Calculated properties

## Rb2CrCl4 (space group I4/mmm)
PBEsol+U results
DOS within ~0.2 eV of E_F: 0.064 states/eV per atom
spin polarization near E_F: 100 %
max. atomic spin moment m_s: 3.849 μB
experiment: ordered moment = 3.8 μB (K2NiF4 type, for Cr, 4.3 K, neutron scattering)

## CaRh4P3 (space group P4/mmm), Pt substituting for Rh, 1 in 16
r²SCAN results
DOS within ~0.4 eV of E_F: 0.375 states/eV per atom